First-principles data

anatase TiO₂:Al,H (2 Al replacing Ti, 2 interstitial H, 8-formula-unit cell) (lowest-energy config. found, stress σ = 0, s.g. P21, ideal anatase axes a ≤ b) was studied in PBEsol on r²SCAN+rVV10 geometries (remark: not checked against measurements), where its a-axis Born effective charge averaged over the O atoms equals -2.88 e, its mean Born effective charge Z*bb of O equals -2.88 e, its mean Z*cc(O) equals -2.30 e, its a-axis Born effective charge averaged over the H atoms equals 0.75 e, its mean Born effective charge Z*bb of H equals 0.75 e and its mean Z*cc(H) equals 0.46 e.